First-principles data

At the r²SCAN level, tetragonal TaRuCu2 intermetallic (No. 139) shows an ε″ (interband, 3 eV) of 31 and an ε″ (interband, 5 eV) of 11.